Heusler LiNi2Ge (Fm-3m), (110) surface, no spin; r2SCAN; work function φ 4.0 eV
Ni7Pd3 (C2/m), (11-2) surface; r2SCAN; work function φ 4.7 eV
MgPd4Au4 (I4/mmm), (110) surface; r2SCAN; work function φ 5.0 eV
gamma′-Ni3Al (Pm-3m), (110) surface; r2SCAN; work function φ 4.3 eV